Simulation summary

a free-standing (011) film of 12 cation layers cut from non-polar orthorhombic (Pbcn) HfO2, indexed on a 4.9 × 5.7 × 5.2 Å cell, bare by LDA on r²SCAN+rVV10 geometries (remark: not checked against measurements) -> surface energy (mean of both faces) 1.87 J/m2, energy relative to the bulk monoclinic (P21/c) phase 553.8 meV per cation, energy of the crystal that it was cut from relative to the bulk monoclinic (P21/c) phase 184.9 meV per cation, magnitude of the difference between its faces' vacuum levels 0.00 eV
slab model of the orthorhombic Pbcn ZrO2 (110) surface (free-standing, 4 cation layers), H2O adsorbed on both surfaces at 3 per 39 Å² each, indexed to lattice parameters 5.0, 5.6 and 5.2 Å by r²SCAN on r²SCAN+rVV10 geometries (remark: the same calculation in r2SCAN+rVV10 missed its lab check; the Pbcn crystal isn't quite a minimum; it may have no barrier to the lower form; only metastable) -> surface energy (mean of both faces, relative to the crystal and free H2O at 0 K) -0.33 J/m2, energy change from the bare film (per H2O taken up, negative if favorable) -1.476 eV
freestanding (110)-oriented monoclinic Hf0.5Zr0.5O2 (P21/c) thin film with a thickness of 5 cation layers, alternating Hf and Zr planes, bare surfaces by r²SCAN on r²SCAN+rVV10 geometries (remark: not checked against measurements) -> surface energy (mean of both faces) 1.77 J/m2, energy relative to the bulk monoclinic (P21/c) phase 842.8 meV per cation, energy of the crystal that it was cut from relative to the bulk monoclinic (P21/c) phase 0.3 meV per cation, magnitude of the difference between its faces' vacuum levels 0.10 eV